DFT results

MgPd2Ag (space group P4/mmm), Au substituting for Pd, 1 in 16
functional: BEEF-vdW
substitution energy: 0.0 eV

pyrite-type CdSe2, neutral missing Cd atom, 24-atom simulation cell, Se-rich chemical potentials
functional: PET-MAD-S 1.6 (machine-learned potential)
E_f: 1.0 eV

cubic Au4Ca3La (space group No. 229), neutral antisite La on the Au sublattice, 32-atom host supercell, chemical potentials taken from the elemental phases
functional: r2SCAN+SOC
remark: doubtful: it includes the strain energy of another functional's geometry
E_f: 2.5 eV

(001) orthorhombic In6Rh5 surface (space group No. 71), 20.3 Å thick film
functional: r2SCAN+SOC
remark: doubtful: it includes the strain energy of another functional's geometry
surface energy per unit area: 1.1 J m⁻²

tetragonal silver indium selenide, Sc-on-Ag substitution, substituted fraction x = 1/10
functional: r2SCAN
a: 6.153 Å
c lattice constant: 12.04 Å
mean distance between the dopant and its 4 nearest neighbours: 2.621 Å
change in average atomic volume: 1.497 %

(110) tetragonal Cu8Sn surface (space group No. 139), 11.0 Å thick film
functional: r2SCAN
work function φ: 4.5 eV

(11-20) rhombohedral ClHYZr surface (space group No. 160), 7.0 Å thick film
functional: PBEsol
valence band maximum below the vacuum level: 2.9 eV

(11-20) rhombohedral copper indium sulfide surface (space group No. 160), 3.9 Å thick film
functional: r2SCAN
mean NN distance: 2.309 Å
z_max − z_min of the slab's atomic positions: 2.518 Å
minimum interatomic distance: 2.204 Å

BaWN3 (space group C2/m)
functional: MACE-MPA-0+D3(BJ) (machine-learned potential)
volume: 17 Å³/atom

triclinic NiZn3Zr (space group No. 2), Al-on-Zn substitution (6-fold site), substituted fraction x = 1/18
functional: PBEsol
density of states within about 0.4 eV of the Fermi energy: 0.533 states/eV per atom

rhombohedral LaSeSrTe (space group No. 160)
functional: PET-OMat-S (machine-learned potential)
enthalpy of formation: -1.8 eV/atom

cubic Co4IrNb (space group No. 216), neutral missing Nb atom, 24 atoms per supercell
functional: r2SCAN
avg. 1NN radial relaxation around the defect (+ outward, − inward): -0.018 Å
displacement d_max of the most displaced host atom: 0.087 Å